Computed values

| Formula | Space group | Case | Method | Remark | Result |
|---|---|---|---|---|---|
| HfAl | Cmcm, orthorhombic | V_Al | RPBE | the same calculation in r2SCAN missed its lab check on diffusion in compounds | migration barrier along the a axis 1.59 eV; Ea for diffusion ∥ a, including the formation energy, stoichiometric material at 300 °C 3.60 eV; migration barrier along c 0.89 eV; activation enthalpy for diffusion parallel to c, ΔHf + ΔHm, at stoichiometry and 300 °C 2.89 eV |
| diffusion of the pair of substitutional As and a vacancy on Si sites along the Σ5 (210)[001] symmetric tilt grain boundary in diamond-cubic Si | - | charge state 0 | DD-PBE0 | not checked against measurements | ΔEm ([001]) 1.85 eV; ΔEm ([1-20]) 1.85 eV; excess migration barrier over bulk for the easiest direction 0.74 eV; migration barrier in the easiest direction minus the bulk's, plus the segregation energy -0.42 eV |